Formula	Space group	Case	Method	Remark	Substitution energy E_sub [eV]
Ta15Nb	Cmmm	Mo substituting for Ta (site 2 of 7), 1 in 45	vdW-DF2	doubtful: it includes the strain energy of another functional's geometry	-0.30